First-principles data

Pb4SSe3 (space group Pmm2) was studied in vdW-DF-cx (remark: doubtful), where its orientationally averaged effective hole mass (harmonic average) equals 0.122 mₑ.
fergusonite YNbO4 (space group C2/c) (+0.75% uniaxial strain along [001]) was studied in PBEsol, where its orientationally averaged effective hole mass (harmonic average) equals 1.752 mₑ, its elastic strain energy equals 0.461 meV atom⁻¹ and its uniaxial tensile stress (negative in compression) equals 1.692 GPa.
GeBi2Sb2S7 (space group P-3m1) was studied in LDA, where its orientationally averaged effective hole mass (harmonic average) equals 0.386 mₑ.
PbF2 (space group Fm-3m) (+2.4% biaxial strain in the (001) plane, other dimensions held) was studied in vdW-DF (remark: doubtful), where its orientationally averaged effective hole mass (harmonic average) equals 2.829 mₑ.
Mg2SnGeO6 (space group R3) was studied in rSCAN, where its orientationally averaged effective hole mass (harmonic average) equals 1.931 mₑ.
Within PBE, InGaSc2N4 (space group R3m) (+1.5% biaxial strain in the (0001) plane) is found to have an orientationally averaged effective hole mass (harmonic average) of 0.528 mₑ, an elastic strain energy of 5.148 meV atom⁻¹ and an average in-plane normal stress (+ tensile, − compressive) of 3.905 GPa.
Li5BiO (space group F-43m) (at 4 GPa) was studied in PBEsol, where its orientationally averaged effective hole mass (harmonic average) equals 0.170 mₑ.
Within TASK, Ga4PAs3 (space group P3m1) (at 4.5 GPa) is found to have an orientationally averaged effective hole mass (harmonic average) of 0.223 mₑ.
Sn4S2TeSe (space group Pm) (+2.4% biaxial strain in the (001) plane, other dimensions held) was studied in optB88-vdW, where its orientationally averaged effective hole mass (harmonic average) equals 1.244 mₑ.
Within GLLB-SC, Si2CGe (space group I-42d) (+1% biaxial strain in the (001) plane) is found to have an orientationally averaged effective hole mass (harmonic average) of 0.559 mₑ.
Within LDA, ScB3N4 (space group Imm2) (at 3 GPa) (remark: doubtful) is found to have an orientationally averaged effective hole mass (harmonic average) of 0.940 mₑ.
alpha-TiNBr (space group Pmmn) (-1.5% biaxial strain in the (001) plane) was studied in LDA (remark: doubtful), where its orientationally averaged effective hole mass (harmonic average) equals 0.287 mₑ.
HfTiO4 (space group P21) (+1% uniaxial strain along [100]) was studied in LDA (remark: doubtful), where its orientationally averaged effective hole mass (harmonic average) equals 2.781 mₑ.
Ca2TiSnO6 (space group Fm-3m) was studied in LAK (remark: doubtful), where its orientationally averaged effective hole mass (harmonic average) equals 1.151 mₑ.
Experimentally, GeSb4Te7 (P-3m1) has a hole mass of 0.46 m_e (conductivity mass, strongly degenerate p-type). hexagonal GST-147 (space group P-3m1) (-2% biaxial strain in the (0001) plane) was studied in rVV10 (remark: doubtful: the gap is so narrow that the bands may be inverted), where its orientationally averaged effective hole mass (harmonic average) equals 0.049 mₑ.
InGaN2 (space group Cm) was studied in LDA, where its orientationally averaged effective hole mass (harmonic average) equals 0.234 mₑ.
PbSrHf2O6 (space group Amm2) was studied in PBE (remark: doubtful), where its orientationally averaged effective hole mass (harmonic average) equals 1.389 mₑ.
PbCdSSe (space group R3m) (at 2 GPa) was studied in PBEsol, where its orientationally averaged effective hole mass (harmonic average) equals 0.409 mₑ.
Sc3Ti2N3O4 (space group I-4m2) was studied in PBEsol, where its orientationally averaged effective hole mass (harmonic average) equals 0.382 mₑ.
Within PBEsol, cubic LAO (space group Pm-3m) (+1% biaxial strain in the (001) plane, other dimensions held) (remark: doubtful) is found to have an orientationally averaged effective hole mass (harmonic average) of 0.898 mₑ.
AgCu7O4 (space group C2/m) was studied in r2SCAN, where its orientationally averaged effective hole mass (harmonic average) equals 0.646 mₑ.
Within PBE+D3(BJ), CdI2-type hafnium disulphide is found to have an orientationally averaged effective hole mass (harmonic average) of 0.664 mₑ.
KLaO2 (space group R-3m) (+3.6% biaxial strain in the (10-10) plane) was studied in PBEsol, where its orientationally averaged effective hole mass (harmonic average) equals 1.653 mₑ.
SrCaHf2O6 (space group P4/mmm) (on the lattice of SrCaTi2O6) was studied in PBE+U (remark: doubtful), where its orientationally averaged effective hole mass (harmonic average) equals 1.152 mₑ.